the reaction Ru(C2H5)Cp(CO)2* → Ru(C2H5)Cp(CO)* + CO* on Ru(0001) precovered with 10.1 H per nm², 1.59 nm² cell by rev-vdW-DF2 (remark: this method missed its lab check on clean surfaces' barriers; the search may have missed a lower arrangement of the layer) -> energy barrier for the surface reaction from the adsorbed initial state 0.14 eV, apparent activation energy relative to the gas-phase reactant -2.32 eV, change in apparent activation energy relative to the clean surface, both measured from the gas phase 0.36 eV
reaction MoCp(NO)* → Mo(Cp)* + NO* on Mo(110) by RPBE//rev-vdW-DF2 (remark: only an estimate, as no saddle converged) -> energy barrier for the surface reaction from the adsorbed initial state 0.86 eV